compound  symmetry  case  theory  remark  result
monoclinic HfO2  P21/c  Lu on the Hf site next to F on the O site, charge +1, spin 1/2, on the O site with 3 Hf at a mean 2.08 Å, about C1 symmetry, nucleus: F with 2 Hf at 2.11 to 2.27 Å and 1 Lu at 2.22 Å, part of the defect, 2.8 Å from the atom with the most spin  r2SCAN on HSE06 geometries  in a test radical the isotropic part was over 25% off the all-electron value  isotropic ¹⁹F hyperfine coupling constant -1.16 MHz; anisotropic hf coupling A_aniso of ¹⁹F (A∥ = A_iso + 2A_aniso) 3.92 MHz
4H-SiC  P63mc  F on the C site next to B on the Si site, 4H polytype, charge +1, spin 1/2, on the hexagonal site of Si and the quasi-cubic site of C, about C1 symmetry, nucleus: F with 2 Si at 1.83 to 1.85 Å, part of the defect, 2.57 Å from the atom with the most spin  DD-PBE0 on HSE06 geometries  this charge is never the stable one  isotropic ¹⁹F hyperfine coupling constant 1457 MHz; anisotropic hf coupling A_aniso of ¹⁹F (A∥ = A_iso + 2A_aniso) 48.8 MHz; spin-up minus spin-down electron count in the atom's Voronoi cell 0.105 electrons